{"compound": "Ga2AlAs3", "space_group": "No. 8", "method": "DFT (PBEsol)", "mean electron effective mass [m_e]": 0.05}
{"compound": "arsenic selenide (As2Se3)", "system": "isolated sheet", "method": "DFT (PBEsol)", "computed band gap [eV]": 0.69}
{"compound": "ordered InGa0.5Al0.5O3", "space_group": "No. 187", "system": "+1% (0001) biaxial strain", "method": "DFT (PBE)", "energy relative to the unstrained cell [meV/atom]": 1.881, "mean in-plane stress, positive in tension [GPa]": 2.774}
{"compound": "SnGeSi6", "space_group": "P-42m", "system": "at 0.5 GPa", "method": "DFT (PBE)", "lattice constant a [Å]": 5.633, "lattice constant c [Å]": 5.641, "density [g/cm³]": 3.339, "mean distance to the nearest neighbour [Å]": 2.417, "shortest distance from Sn to its first shell of neighbours [Å]": 2.547, "longest distance from Sn to its first shell of neighbours [Å]": 2.547}
{"compound": "barium magnesium fluoride (BaMgF4)", "space_group": "No. 166", "method": "DFT (PBEsol)", "formation energy [eV/atom]": -3.48}
{"compound": "BiSbS2I2", "space_group": "Pmn21", "system": "+1.5% uniaxial strain along [100]", "method": "DFT-LDA", "energy relative to the unstrained cell [meV/atom]": 0.874, "uniaxial stress, positive in tension [GPa]": 0.665}
{"compound": "CoFe3", "space_group": "No. 12", "method": "MEAM (force field)", "remark": "doubtful", "volume [Å³/atom]": 11.6}
{"compound": "ordered W0.5Mo0.5N", "space_group": "No. 156", "method": "r2SCAN meta-GGA", "density of states within about 0.2 eV of the Fermi level [states/eV per atom]": 0.330}